DFT results

According to r2SCAN with HSE06 band edges, Co replacing Pd in Ba2 Ca1 O6 Pd3 [Fmmm] (Wyckoff position 8g (0.33, 0, 0), chemical potential limit giving the lowest defect formation energy) has a formation energy with Fermi level in mid gap of 0.51 eV.

At the hybrid DFT (HSE06) level, B replacing Ge in Ca7 Ge3 H3 Li1 [Pnma] (crystallographic site 4c, frac. coords. [0.39, 0.25, 0.42]) shows a transition level above valence band (0/-1) of 0.71 eV and a transition level below conduction band (0/-1) of 0.53 eV.